Simulation summary

Q: What does r²SCAN give for TiGeO4 (P21/c)?
A: The bulk modulus is 244 GPa.

Task: estimate the r²SCAN result for V6GeSb (Pm-3).
Answer: bulk modulus 192 GPa

Q: What does r²SCAN give for TiMo2Ga (Ama2)?
A: The bulk modulus is 197 GPa.

Task: estimate the r²SCAN result for Nb6Mo (C2/m).
Answer: bulk modulus 185 GPa

Task: estimate the r²SCAN+rVV10 result for LaYAs2 (R-3m).
Answer: bulk modulus 77 GPa

Q: What does r²SCAN give for SrCu2S2 (Pnma)?
A: The bulk modulus is 80 GPa.

Q: What does r²SCAN give for SrAg2Zn2 (I4/mmm)?
A: The bulk modulus is 58 GPa.

Q: What does r²SCAN give for garnet-type Ca3Ga2Ge3O12?
A: The bulk modulus is 148 GPa.
In experiments on it, the bulk modulus is 165 GPa (garnet, single crystal, from measured elastic constants, Brillouin scattering).